- dried a-SiO2 with strained, exposed Si atoms and 1.4 free OH groups per nm², O atom (bonded to S) of intact adsorbed MeSO3H, coverage = 0.69/nm2: r2SCAN ΔSCF on r2SCAN+rVV10 geometries (remark: its lab check passed, but had no case like this; one small patch, and a learned potential made the glass; the surface is metastable, as it has a lower form; at best metastable, as a reacted form is lower) O 1s binding energy (referenced to the vacuum level of the adsorbate-free surface, calibrated to one measured line) 538.99 eV, ΔBE(O 1s) vs. the substrate peak 0.83 eV, initial-state term of ΔEB(O 1s) relative to the substrate line 0.67 eV, final-state component of the O 1s CLS (referenced to the substrate line) 0.16 eV
- hydroxylated wurtzite ZnO(0001), with 5.6 bridging OH per nm², O atom (in C5H7O2; bonded to C, and to Zn of the surface; one of 2 alike) of reacted acetylacetone (enol) (split into C5H7O2 (on Zn) and H (on O)), coverage 0.92 per nm²: HSE06 ΔSCF on r2SCAN+rVV10 geometries (remark: the slab has an unscreened polarization field; the slab's own field lowers the top's lines by roughly 0.2 eV against the substrate's; other products may be lower) O 1s binding energy (referenced to the vacuum level of the adsorbate-free surface, calibrated to one measured line) 534.91 eV, ΔBE(O 1s) vs. the substrate peak 1.80 eV
- non-crystalline InGaZnO4 carrying 6.9 OH per nm² of surface, surface O atom (bonded to Zn and Ga, and to Si of the adsorbate; 0.5 Å below the adsorbate-free surface's top heavy atom) beside intact adsorbed Si(OEt)4, coverage = 0.86/nm2: HSE06 ΔSCF on r2SCAN+rVV10 geometries (remark: its lab check passed, but had no case like this; one small patch, and a learned potential made the glass; the surface is metastable, as it has a lower form; partly dissociated, with a bond stretched by over 18%; a bond of the surface opens) O 1s binding energy (referenced to the vacuum level of the adsorbate-free surface, calibrated to one measured line) 535.66 eV, ΔBE(O 1s) vs. the substrate peak 1.12 eV
- gaseous carbonyl fluoride (COF2), O atom (bonded to C), isolated molecule: PBEsol ΔSCF on r2SCAN+rVV10 geometries vacuum-referenced O 1s core-level binding energy calibrated against one experimental peak 540.61 eV, ΔEB(O 1s) relative to O bound to 2 H in H2O(g) 0.71 eV
- bare alpha-Al2O3 (0001), O atom (bonded to C, and to Al of the surface) of intact adsorbed acetone, coverage = 0.73/nm2: r2SCAN ΔSCF on r2SCAN+rVV10 geometries (remark: less sure, as electrons probably drifted into a level that the hole pulls down) O 1s binding energy (referenced to the vacuum level of the adsorbate-free surface, calibrated to one measured line) 538.97 eV, ΔBE(O 1s) vs. the substrate peak 3.64 eV, final-state component of the O 1s CLS (referenced to the substrate line) 0.46 eV
- monoclinic HfO2(-111) hydroxylated to 2.3 bridged and 2.3 terminal OH groups/nm², surface O atom (bonded to 3 Hf, and to Hf of the adsorbate; 1.5 Å below the adsorbate-free surface's top heavy atom) beside the adsorbed product of the step O-H* + O-Hf(C5H5)(NMe2)2* → (O)2Hf(C5H5)(NMe2)* + HNMe2 (earlier: HfCp(NMe2)3 binds at O-H and loses NMe2 as HNMe2), coverage = 0.76/nm2: r2SCAN ΔSCF on r2SCAN+rVV10 geometries (remark: its lab check passed, but had no case like this; the product may have lower forms) O 1s binding energy (referenced to the vacuum level of the adsorbate-free surface, calibrated to one measured line) 534.69 eV, ΔBE(O 1s) vs. the substrate peak -0.52 eV, initial-state term of ΔEB(O 1s) relative to the substrate line -0.45 eV, final-state component of the O 1s CLS (referenced to the substrate line) -0.07 eV
- MgO(111) (hydroxylated, bridging OH: 13.1 nm⁻²), surface O atom (bonded to 3 Mg, and to Mg of the adsorbate; level with the adsorbate-free surface's top heavy atom) beside the adsorbed product of the step O-Mg(C5H5)* + H2O → O-Mg(OH)* + CpH (earlier: MgCp2 binds at O-H and loses Cp as CpH), coverage = 1.09/nm2: HSE06 ΔSCF on r2SCAN+rVV10 geometries (remark: its lab check passed, but had no case like this; the product may have lower forms) O 1s binding energy (referenced to the vacuum level of the adsorbate-free surface, calibrated to one measured line) 531.39 eV, ΔBE(O 1s) vs. the substrate peak -0.70 eV
- clean c-TaN(100) with a distorted structure, O atom (in OH; bonded to H, and to Ta of the surface) of reacted H2O (split into OH (on Ta) and H (on N)), coverage = 0.65/nm2: RPBE ΔSCF on r2SCAN+rVV10 geometries (remark: its lab check passed, but had no case like this; the thin slab distorts; the surface is metastable, as it has a lower form; the slab is probably too thin, so it may be 0.4 eV off; other products may be lower) O 1s binding energy (referenced to the Fermi level, calibrated to one measured line) 531.47 eV
- O-precovered Ru(0001) (0.25 ML, hcp sites, 2×2), surface O atom (bonded to 3 Ru, and to Hf of the adsorbate; 0.1 Å above the adsorbate-free surface's top heavy atom) beside intact adsorbed HfF4, coverage = 0.99/nm2: PBEsol ΔSCF on r2SCAN+rVV10 geometries (remark: its lab check passed, but had no case like this) O 1s binding energy (referenced to the Fermi level, calibrated to one measured line) 530.80 eV
- pristine monoclinic ZrO2(-111), surface O atom (bonded to H and 2 Zr; 0.1 Å above the adsorbate-free surface's top heavy atom) beside reacted acetic acid (split into C2H3O2 (on Zr) and H (on O)), coverage = 0.75/nm2: HSE06 ΔSCF on r2SCAN+rVV10 geometries (remark: its lab check passed, but had no case like this; other products may be lower) O 1s binding energy (referenced to the vacuum level of the adsorbate-free surface, calibrated to one measured line) 536.60 eV, ΔBE(O 1s) vs. the substrate peak 1.43 eV
- HfO2/SiO2 doped with La on (001)-oriented Si, mean line of the regular O atoms inside the amorphous HfO2 in a stack: r2SCAN ΔSCF on HSE06 geometries (remark: one small model of the interface; includes this model's interface dipole) XPS binding energy of O 1s from the silicon valence-band edge, calibrated to a single measured peak 530.24 eV
- fully oxygen-covered TiN(111), with the O adatoms extending the N sublattice and a third of them carrying H, surface O atom (bonded to 3 Ti, and to Mo of the adsorbate; level with the adsorbate-free surface's top heavy atom) beside the adsorbed product of the step O-H* + MoO2Cl2 → O-MoO2Cl* + HCl, coverage = 1.08/nm2: RPBE ΔSCF on r2SCAN+rVV10 geometries (remark: its lab check passed, but had no case like this; an idealized termination; the product may have lower forms) O 1s binding energy (referenced to the Fermi level, calibrated to one measured line) 531.60 eV